First-principles data

[r2SCAN+rVV10] 6R-TaS2 (R3m), Pb substituting for Ta (site 2 of 2), 1 in 8: density of states within about 0.4 eV of the Fermi level = 0.403 states/eV per atom
[rev-vdW-DF2] cubic Y4Po3Te (Pm-3m): density of states within about 0.4 eV of the Fermi level = 0.616 states/eV per atom, shear modulus (Hill average) = 15.62 GPa, Young's modulus (Hill average) = 43.04 GPa, highest zone-centre vibration of the computed cell = 153.8 cm⁻¹, Poisson's ratio (Hill average) = 0.378
[PBEsol] monoclinic Hf5C4O (C2/m), P_C center (site 1 of 2), 1/12 substitution: substitution energy = 1.1 eV
[r2SCAN+rVV10] rhombohedral indium zirconium iodide In2ZrI6 (R-3), two-dimensional crystal, 4-layer slab: mean distance to the nearest neighbour = 2.980 Å, height between the outermost atoms = 22.52 Å, mean spacing of the layers = 6.399 Å